| Compound | System | Functional | Remark | Result |
|---|---|---|---|---|
| a bilayer of GaSe-type Ga2SeTe (Se-Ga-Ga-Te from the bottom) in AbbA CbbC stacking | sites lettered from the bottom, anions in capitals | r²SCAN+rVV10 | not checked against measurements | energy referenced to the AbbA BaaB stacking configuration 1.21 meV per unit cell; potential step ΔV (upper minus lower vacuum) 669.3 mV; sheet density of electrons donated by the lower layer to the upper layer 1.54 ×10¹² cm⁻² |
| bilayer of GaSe-type Ga2SSe (Se-Ga-Ga-S from the bottom) on GaSe-type Ga2SSe (S-Ga-Ga-Se from the bottom) with its upper layer shifted 7/12 of the cell's long diagonal from AbbA AccA stacking | sites lettered from the bottom, anions in capitals, AbbA BaaB is at 1/3 | r²SCAN+rVV10 | not checked against measurements | energy referenced to the AbbA BaaB stacking configuration 11.02 meV per unit cell; interlayer separation measured between the facing planes of atoms 3.412 Å |